[r²SCAN] AsZr2 in I4/mmm, uniaxial strain ∥ [001]: +2%: unit-cell parameter a = 3.924 Å, lattice constant c = 15.53 Å, crystallographic density Dx = 7.150 g/cm^3, mean nearest-neighbour (NN) spacing = 2.811 Å, shortest Zr nearest-neighbour distance = 2.775 Å, maximum distance from Zr to its first-shell neighbors = 2.896 Å
[r²SCAN] RbGaF3 in P-1: unit-cell parameter a = 4.590 Å, length of lattice vector b = 6.678 Å, lattice constant c = 6.709 Å, crystallographic density Dx = 3.736 g/cm^3, mean nearest-neighbour (NN) spacing = 2.025 Å, average distance between Rb and its 8 nearest neighbours = 2.911 Å
[HSE] LaNbS4 in C2/c: unit-cell parameter a = 8.137 Å, length of lattice vector b = 13.83 Å, lattice constant c = 6.186 Å, crystallographic density Dx = 4.260 g/cm^3, mean nearest-neighbour (NN) spacing = 2.450 Å, conventional unit-cell parameter β = 126.2 degrees
[r²SCAN] CoGa2Al6 in P-62m: unit-cell parameter a = 6.833 Å, lattice constant c = 3.467 Å, crystallographic density Dx = 4.267 g/cm^3, mean nearest-neighbour (NN) spacing = 2.484 Å
[r²SCAN] Ga5AlN6 in Cmmm, -2% biaxial strain in the (001) plane: unit-cell parameter a = 4.105 Å, length of lattice vector b = 12.33 Å, lattice constant c = 4.275 Å, crystallographic density Dx = 7.056 g/cm^3, mean nearest-neighbour (NN) spacing = 2.041 Å, shortest Al nearest-neighbour distance = 2.012 Å
[r²SCAN] Ge3O8Sn in Cmmm: unit-cell parameter a = 6.319 Å, length of lattice vector b = 6.412 Å, lattice constant c = 5.936 Å, crystallographic density Dx = 6.416 g/cm^3, mean nearest-neighbour (NN) spacing = 1.905 Å
[r²SCAN] Mg2SSe in R-3m, -1% biaxial strain parallel to (0001): unit-cell parameter a = 3.730 Å, lattice constant c = 18.56 Å, crystallographic density Dx = 3.555 g/cm^3, mean nearest-neighbour (NN) spacing = 2.635 Å, shortest S nearest-neighbour distance = 2.617 Å, maximum distance from S to its first-shell neighbors = 2.617 Å
[r²SCAN] FeRuScZr in F-43m: unit-cell parameter a = 6.359 Å, crystallographic density Dx = 7.572 g/cm^3, mean nearest-neighbour (NN) spacing = 2.753 Å